YHf3C4 (No. 221)
functional: r2SCAN meta-GGA
ΔHf: -0.78 eV per atom

orthorhombic perovskite rubidium niobate
functional: r2SCAN meta-GGA
ΔHf: -2.70 eV per atom

Co5Ge3 (No. 189), ISPIN = 1
functional: r2SCAN meta-GGA
ΔHf: 0.10 eV per atom

NiW2S6 (P-3m1)
functional: r²SCAN+rVV10
ΔHf: -0.71 eV per atom

LiCu3S8 (R-3)
functional: r2SCAN meta-GGA
ΔHf: -0.31 eV per atom

Ge2Te5 (No. 166)
functional: optB86b-vdW
ΔHf: -0.02 eV per atom

TiCu3Al (Cmcm)
functional: r2SCAN meta-GGA
ΔHf: -0.25 eV per atom

WMo2O6 (No. 60)
functional: r²SCAN+U
ΔHf: -2.08 eV per atom